Calculated properties

With r2SCAN+SOC, we obtain for neutral antisite platinum on the germanium sublattice (3-fold site) in La3Pt2Pd2Ge4 in Immm (33-atom cell, from the pure elements) (remark: doubtful: it includes the strain energy of another functional's geometry) a formation energy E_f of 0.17 eV.
Calculations on a neutral Al vacancy (8-fold site) in Rh2NiAl3 in P4/mmm (24-atom cell, from the pure elements) with r²SCAN yield a formation energy E_f of 2.69 eV.
Calculations on the Mn2AlSi (1 0 0) surface in I4/mmm (5.6 Å film) with AM05 yield a net magnetic moment μ of 1.41 μB/atom.
With HSE, we obtain for a neutral Sn-on-Hf antisite in HfSnO4 in P-421m (24-atom cell, from the pure elements) (remark: doubtful: it includes the strain energy of another functional's geometry) a formation energy E_f of 5.63 eV.
With r2SCAN+rVV10, we obtain for the La2Cu3Si (10-10) surface in P63/mmc (9.5 Å film) a γ_surf of 1.18 J/m².
Calculations on the (100) surface of Cu3SbTe4 in I-42m (6.0 Å film) with HISS yield a density of states N(E) averaged over approximately E_F ± 0.2 eV of 0.320 states/eV per atom.
With HSE, we obtain for Ba4PbAt4 in C2/m an atomic volume of 54.0 Å3/atom.
With vdW-DF2, we obtain for Ag substituting for Al in chalcopyrite CuAlSe2 in I-42d (1 in 8) (remark: doubtful: it includes the strain energy of another functional's geometry) a substitutional energy of 2.57 eV.
With HSE, we obtain for the Hf3P (0 1 0) surface in Cmcm (10.2 Å film) a WF of 4.03 eV.
With r²SCAN, we obtain for neutral antisite tin on the zinc sublattice in CsKZnSn in P21/m (32-atom cell) a calculated largest spacing between adjacent energy levels near the Fermi level of 0.378 eV and a calculated ε(lowest unoccupied) − ε(highest occupied) of 0.378 eV.
Calculations on Hf3ZrRh2 in P4mm with r²SCAN yield a cell length a of 3.260 Å and a c-axis lattice parameter of 10.59 Å.
With mBEEF, we obtain for nitrogen substituting for oxygen in Ag2NiO2 in R-3m (7.14% N) (remark: doubtful) a degree of spin polarisation around E_F of 76.82 % and a M_tot per cell of 4.81 μ_B.